At the MEAM (force field) level, hcp Li (shear strain of +3.6% between the [11-20] and [1-100] directions) shows an energy relative to the unstrained cell of 0.375 meV/atom and a shear stress of 0.157 GPa. According to DFT (LDA), rock-salt NaH (uniaxial [001] strain of +1.2%) (remark: doubtful) has a hole mass (harmonic mean over directions) of 1.364 m_e. At the MACE-MPA-0+D3(BJ) (machine-learned potential) level, ordered InP0.5As0.25Sb0.25 (R3m) (remark: doubtful: the cell is unstable against strain in DFT) shows a bulk modulus of 58 GPa. According to rigid-ion Morse (force field), MgCoO2 (Pmmm) (+2% biaxial strain parallel to (100)) has a volume of 9.8 Å³ per atom.